Calculated properties

DLPNO-CCSD(T)/CBS//B3LYP-D4 plus ωB97M-V/SMD solvation gives water-induced Si–O bond rupture in a low-κ organosilicate modeled as a Si(CH3)F2-OSiH3 cluster in aqueous solution (microsolvated by 3 additional waters, in pure water, associative channel) (remark: this method missed its lab check; the change with temperature is unreliable) a log10 of the Eyring rate constant per bond (s⁻¹) in pure water at 80 °C of -1.3 and a log10 of the Eyring rate constant per bond (s⁻¹) in pure water at 160 °C of -0.3.
LC-ωPBE-D3(BJ)/SMD//B3LYP-D4 gives the aqueous oxidation of the Si-Sb bond of SiH2(OH)-SbH2 (a cluster model of antimony-doped silicon) by peracetic acid (1 M etchant, +3 explicit H2O, multi-step oxidation) (remark: this method missed its lab check) a common logarithm of the transition-state theory (TST) rate per bond per second in 1 molar etchant at 25 °C of -4.0.
ωB97M-V/C-PCM//B3LYP-D4 gives aqueous-phase Ta–O bond scission via O-attack of NH2OH on the Ta2O5 model cluster TaO(OH)2-OTaO(OH)2 (3 additional explicit water molecules, 1 M etchant, pathway in which the metal first binds the incoming group) (remark: this method missed its lab check; the change with temperature is unreliable; the metal has fewer neighbors than in many solids, so may react far more easily than its film; the metal may hold too few waters; ωB97M-V's barriers on metals are below measured ones; forms with a further bridge, which can be much lower, were left out) a common logarithm of the transition-state theory (TST) rate per bond per second in 1 molar etchant at 80 °C of 1.3.
PBE0-D3(BJ)/SMD//B3LYP-D4 gives the aqueous cleavage of the Si-H bond in SiH2(NH2)-H (cluster model of H-rich nitride or polysilazane) by HF2⁻ (microsolvated by 3 extra waters, 1 mol/L etchant, associative route) (remark: this method missed its lab check; the change with temperature is unreliable; probably overstates the barrier, as another protonated group would leave first) a common logarithm of the transition-state theory (TST) rate per bond per second in 1 molar etchant at 80 °C of 3.2.
PBE0-D3(BJ)/SMD//B3LYP-D4 gives Ge-Ge bond oxidation by ClO⁻ in water (Ge cluster model GeH2(OH)-GeH3) (1 M etchant, +3 explicit H2O, multi-step oxidation) (remark: this method missed its lab check; the change with temperature is unreliable; only the oxidant's O transfer was searched, and its Cl transfer may be much faster; ωB97M-V's barriers for Ge and SiGe are far above those from measured etch rates) a common logarithm of the transition-state theory (TST) rate per bond per second in 1 molar etchant at 80 °C of -0.5.
LC-ωPBE-D3(BJ)/SMD//B3LYP-D4 predicts that the aqueous oxidation of the Si-Si bond of Si(SiH3)2(OH)-SiH3 (a cluster model of silicon) by H2O2 (4 further explicit waters, etchant at 1 mol/L, multistep oxidation) (remark: this method missed its lab check; the change with temperature is unreliable) has a common logarithm of the transition-state theory (TST) rate per bond per second in 1 molar etchant at 80 °C of -4.5.
r²SCAN-D4/SMD//B3LYP-D4 gives the cleavage of the Ta–O bond by HF in water for the TaO(OH)2-OTaO(OH)2 cluster model of Ta2O5 (6 additional explicit water molecules, 1 M etchant, pathway in which the metal first binds the incoming group) (remark: this method missed its lab check; the change with temperature is unreliable; the metal has fewer neighbors than in many solids, so may react far more easily than its film; the metal may hold too few waters; ωB97M-V's barriers on metals are below measured ones; forms with a further bridge, which can be much lower, were left out) a common logarithm of the transition-state theory (TST) rate per bond per second in 1 molar etchant at 80 °C of 3.8.
ωB97M-V/C-PCM//B3LYP-D4 predicts that the aqueous cleavage of the Si-O bond of Si(C(CH3)3)(CH3)2-OSiH3 (a cluster model of a silylated oxide or low-k film) by H3PO4 (explicit solvation by 3 extra waters, 1 molar etchant, direct channel, not via an adduct) (remark: this method missed its lab check; the change with temperature is unreliable) has a common logarithm of the transition-state theory (TST) rate per bond per second in 1 molar etchant at 80 °C of -8.9 and a common logarithm of the transition-state theory (TST) rate per bond per second in 1 molar etchant at 160 °C of -6.6.